Computed values

Within r²SCAN-D4//ωB97X-D3(BJ), Mg–I bond cleavage on electron attachment to gas-phase MgI giving I⁻ and neutral Mg (remark: not checked against measurements) is found to have a 0 K thermochemical limit for the reaction of -0.78 eV.
dissociative electron attachment to gas-phase HfCl2 yielding Cl⁻ and HfCl was studied in r²SCAN-D4//ωB97X-D3(BJ) (remark: not checked against measurements), where its 0 K thermochemical limit for the reaction equals 1.83 eV.
Within ωB97M-V//ωB97X-D3(BJ), electron-impact ion-pair formation from gas-phase AuCl(NH3) producing AuCl⁻ and NH3⁺ (remark: not checked against measurements) is found to have a 0 K thermochemical limit for the reaction of 10.01 eV.
Within ωB97M-V//ωB97X-D3(BJ), the process TeO2Cl(g) + e⁻ → TeO2(g) + Cl⁺(g) + 2e⁻ (remark: not checked against measurements; unsure, as CCSD(T) disagrees) is found to have a 0 K thermochemical limit for the reaction of 14.26 eV.
Within r²SCAN-D4//ωB97X-D3(BJ), the gas-phase dissociative electron attachment e⁻ + Co(CO)(NO)(OH2) → Co(NO)(OH2)⁻ (as loosely held pieces) + CO (remark: not checked against measurements) is found to have a 0 K thermochemical limit for the reaction of 1.53 eV.
NiPr2⁻ formation from SiH(NiPr2) by gas-phase DEA with loss of neutral SiH was studied in r²SCAN-D4//ωB97X-D3(BJ) (remark: not checked against measurements), where its 0 K thermochemical limit for the reaction equals 3.14 eV.
Within B2GP-PLYP-D3(BJ)//ωB97X-D3(BJ), the gas-phase dissociative electron attachment e⁻ + 1,2,4,5-C6H2F4 → C6H2F3 (SMILES Fc1[c]cc(F)c(F)c1) + F⁻ (parent molecule: 1,2,4,5-tetrafluorobenzene) (remark: not checked against measurements) is found to have a 0 K thermochemical limit for the reaction of 1.96 eV.
Within CCSD(T)//ωB97X-D3(BJ), the gas-phase dissociative electron attachment e⁻ + CuCl(SMe2) → Cu(SMe2) + Cl⁻ (remark: not checked against measurements) is found to have a 0 K thermochemical limit for the reaction of 1.55 eV.